Calculated properties

crystal, symmetry, system, functional, remark, result
MnRu4Ge3, I4/mmm, -, DFT-PBEsol, -, D(E) averaged from about 0.4 eV below to about 0.4 eV above E_F 0.468 states/eV per atom; maximum spin magnetic moment on a single atom 3.049 μB
kesterite-type Cu2GeTe4Zn, -, "Ta_{Cu} (site 2 of 2), 1-in-8 replacement", DFT-r2SCAN, -, substitution energy 2.03 eV
SnV8, "I4/mmm, No. 139", "(101) slab, 5.8 Å slab", N12, -, D(E) averaged from about 0.2 eV below to about 0.2 eV above E_F 1.436 states/eV per atom
Hf6CuGa2, P-62m, "Ge substituting for Ga, 1 in 6", DFT-r2SCAN, doubtful, substitution energy -0.50 eV
IrSiZr, "Pnma, No. 62", -, DFT-r2SCAN, -, bulk elastic modulus 215 GPa
CaClInO2, "C2/m, No. 12", "(100) slab, 10.8 Å slab", DFT-HSE06, -, valence band maximum below the vacuum level 7.28 eV
Sr6SeTe5, C2/m, "Cl substituting for Te (site 1 of 3), 1 in 15", DFT-PBEsol, doubtful, substitution energy -0.41 eV
BiO2Y2, "I4/mmm, No. 139", "Er_{Y}, 1-in-10 replacement", DFT-PBEsol, -, a-axis lattice constant 3.833 Å; length of lattice vector c 13.43 Å; average distance from the impurity site to the 4 nearest atoms 2.234 Å; relative change in volume per atom 0.434 %